Computed values

Crystal & Symmetry & System & Theory & Result \\
\hline
Gd2UO6 & P-3m1 & - & HSE & largest atom-resolved magnetic moment 6.87 μ_B; volume magnetization μ_0M 0.00 T; energy change from FM to the most stable non-FM ordering -2 meV per magnetic atom \\
Mg2ZrO4 (11-1) & C2/m & - & r²SCAN & surface formation energy 1.04 J m⁻² \\
Y2Ru3Ir & R-3m & (01-12) surface & r²SCAN & surface formation energy 2.08 J m⁻² \\
La2Ni2Se (10-12) & P6_3/mmc & - & r²SCAN & surface formation energy 0.97 J m⁻² \\